Simulation summary

## tetragonal Mn1 P1 Pd1 (100) (No. 129), d_slab = 3.6 Å
hybrid DFT (HSE06) results
calculated band gap: 0.0 eV

## rock-salt lithium iodide (110), d_slab = 8.4 Å
hybrid DFT (HSE06) results
calculated band gap: 4.7 eV
expt.: bulk LiI (Fm-3m): band gap 5.9 eV

## hexagonal Fr1 Lu1 S2 (112̄0) (No. 194), d_slab = 4.0 Å
HSE12 results
calculated band gap: 4.1 eV

## tetragonal Al3 Y4 Zn1 (110) (No. 123), d_slab = 10.0 Å
hybrid DFT (HSE06) results
calculated band gap: 0.0 eV

## cubic Au1 Bi1 Pd2 (110) (No. 225), d_slab = 9.3 Å
HISS results
calculated band gap: 0.0 eV

## Mg2Zn3S4O (C2)
r2SCANh results
calculated band gap: 3.4 eV

## rhombohedral La2 P1 Pd6 (0001) (No. 166), d_slab = 22.6 Å
DFT (r2SCAN) results
calculated band gap: 0.0 eV

## CaOCl (C2/m), sheet, 1 layer
HSE06+D3 results
calculated band gap: 5.2 eV

## tetragonal Au2 Mg2 Y1 (100) (No. 139), d_slab = 8.1 Å
TM results
calculated band gap: 0.0 eV

## KAu3Sn3 (Pmmn)
TM results
calculated band gap: 0.0 eV

## CoNiCu4 (P3m1), (11-20) surface, 3.7 Å film
hybrid DFT (HSE06) results
calculated band gap: 0.0 eV

## tetragonal Al3 Ir2 Mn1 (No. 123)
HSE12 results
calculated band gap: 0.0 eV

## trigonal ordered Hf₀.₅Zr₀.₅As₀.₅P₀.₅ (112̄0) (No. 164), d_slab = 9.2 Å
hybrid DFT (HSE06) results
calculated band gap: 0.0 eV

## rhombohedral ordered K₀.₅Na₀.₅HgBr₃ (112̄0) (No. 148), d_slab = 7.1 Å
DFT (r2SCAN) results
calculated band gap: 3.0 eV

## tetragonal Cd4 S5 Sn1 (110) (No. 139), d_slab = 10.9 Å
DFT (r2SCAN) results
calculated band gap: 0.3 eV

## tetragonal Ag4 Sc1 Ti1 (110) (No. 123), d_slab = 9.7 Å
hybrid DFT (HSE06) results
calculated band gap: 0.0 eV